Calculated properties

Task: estimate the r2SCAN+rVV10 result for the band of the antisymmetric Si-O stretch of O bonded to two Si (one mode per cell) at the reacting site before the step O-SiMe3* + GaMe3 → O-GaMe2* + SiMe4 (earlier: SiMe3(NMe2) binds at O-H and loses NMe2 as HNMe2) on α-cristobalite SiO2(101) slab bearing 4.9 single silanols (≡Si-OH) per square nanometer of surface (1.6 nm² per periodic cell) (remark: not checked against measurements).
Answer: infrared intensity per cell for polarization perpendicular to the surface 320 km/mol